Simulation summary

[r²SCAN] CaMg2S3 (space group Immm), Cu_i^0 center, 30-atom cell: largest shift of a host atom = 0.380 Å
[r²SCAN] Hg3Zn2Te5(100) slab (space group C2), 15.0 Å film: electron affinity = 4.31 eV
[r²SCAN] MgHgZnTe3 (space group Cm), Cd_Hg center, 1 in 6: substitution energy = -0.76 eV
[HSE06] InGaAsSb (space group P222_1), O_i^0 center, 32-atom cell, from the pure elements (remark: doubtful: it includes the strain energy of another functional's geometry): formation energy = -1.28 eV
[MACE-MPA-0 (machine-learned potential)] La8Sb3As2S3 (space group C2/m): formation energy = -1.65 eV per atom
[r²SCAN+SOC] Hf4S4SeTe3 (space group P3m1), Y_Hf center (next to 3 S and 3 Se), 1 in 12: density of states within about 0.4 eV of the Fermi level = 0.188 states/eV per atom
[PBEsol] tetragonal strontium titanate (space group I4/mcm) (remark: doubtful): hole mass (harmonic mean over directions) = 1.515 m_e
[HSE06] NiAs-type magnesium telluride: calculated widest gap near the Fermi level = 1.499 eV, calculated gap between filled and empty levels = 1.499 eV; vs experiment: MgTe (phase not stated): band gap = 3.49 eV
[HSE12s] WV2O6(100) slab (space group P4_2/mnm), 9.3 Å film (remark: doubtful: it includes the strain energy of another functional's geometry): surface energy = 1.52 J/m²
[PBEsol] mercury telluride (space group C2): lattice constant a = 15.62 Å, lattice constant b = 9.015 Å, lattice constant c = 10.18 Å
[MACE-MPA-0 (machine-learned potential)] Rb2Li2Zn2Te3S (space group C2): shear modulus (Hill average) = 9.87 GPa, Young's modulus (Hill average) = 25.32 GPa, highest zone-centre vibration of the computed cell = 364.9 cm⁻¹, energy of mixing from RbLiZnTe2 and RbLiZnS2 in the I-4m2 structure = 14.94 meV/atom, Poisson's ratio (Hill average) = 0.283, longitudinal speed of sound in a polycrystal = 2.811 km/s
[PBEsol] NaPb2O6I (space group P2_1/c), F_O center (site 3 of 3), 1 in 24: net spin moment of the cell = 1 μB, largest spin moment on one atom = 0.172 μB
[r²SCAN] RuCd2C6N6 (space group P-31m), Ga substituting for Cd, 1 in 6: net spin moment of the cell = 1 μB, largest spin moment on one atom = 0.215 μB
[r²SCAN+D3(BJ)] WMoS2Te2 (space group P2/m), 2D sheet, 2 layers: electron affinity = 4.88 eV
[LDA] PtNb2S4Se2 (space group C2/m) (remark: doubtful: it includes the strain energy of another functional's geometry): formation energy = -0.89 eV per atom
[r²SCAN+D3(BJ)] Ca2Pt3CuGa4 (space group P-4m2), neutral Ca-on-Pt antisite (4-fold site), 30-atom cell, from the pure elements: formation energy = 2.58 eV
[PBEsol] Ti2NbIn (space group Fm-3m), Zr substituting for Ti, 1 in 16: density of states within about 0.4 eV of the Fermi level = 0.975 states/eV per atom
[rVV10] Li2HOCl (space group P4mm), v_Li^0 center, 40-atom cell, from the pure elements: formation energy = 4.74 eV
[HSE06] InAl3N2As2 (space group P3m1), (11-20) surface, 7.3 Å film: ionization energy = 5.38 eV
[r²SCAN] RuAl12 (space group Im-3): formation energy = -0.19 eV per atom
[PBEsol] YPt3P(100) slab (space group I4mm), 4.0 Å film: density of states within about 0.2 eV of the Fermi level = 0.469 states/eV per atom
[r²SCAN] AgCu2Al4 (space group Fmm2): density of states within about 0.4 eV of the Fermi level = 0.338 states/eV per atom
[r²SCAN] La2Ir4GaAs3 (space group P-4m2), neutral Ir-on-La antisite, 30-atom cell: mean outward shift of the defect site's first shell of neighbours = -0.023 Å, largest shift of a host atom = 0.271 Å
[r²SCAN] LiMgH3 (space group R-3): lattice constant a = 4.966 Å, lattice constant c = 13.33 Å
[r²SCAN] LaPd2GaGe (space group P4/nmm), C_i^0 center, 30-atom cell: density of states within about 0.4 eV of the Fermi level = 0.563 states/eV per atom
[r²SCAN] CaGe2O5 (space group P-1), W_Ge center (site 2 of 3), 1 in 12: net spin moment of the cell = 2 μB
[HSE06] Ag2Ga2STe3 (space group C2), S_Te^0 center (site 1 of 2), 32-atom cell, from the pure elements (remark: doubtful: it includes the strain energy of another functional's geometry): formation energy = -0.21 eV
[PBEsol] MnTi2O4 (space group I41/amd), neutral H interstitial, 28-atom cell, from the pure elements: formation energy = 0.86 eV
[LDA (VWN)] CaMgAg4 (space group F-43m), Au_Mg center, 1 in 4: density of states within about 0.4 eV of the Fermi level = 0.464 states/eV per atom
[HSE06] Zr2Pt2Ga(010) slab (space group C2/c), 5.6 Å film: work function = 3.77 eV
[HSE06] Cd4ZnSe5(11-20) slab (space group R3m), 6.3 Å film: ionization energy = 6.20 eV
[r²SCAN] Na4H4Cl5F3 (space group Cm) (remark: doubtful): hole mass (harmonic mean over directions) = 2.135 m_e